Calculated properties

| Crystal | Symmetry | Method | Result |
|---|---|---|---|
| Ba2AuAlO4 | P4/mmm | MACE-MPA-0 (machine-learned potential) | bulk modulus B_0 93 GPa |
| zincblende Si0.5Ge0.5 | - | rSCAN | average volume per atom 21.4 A^3/atom |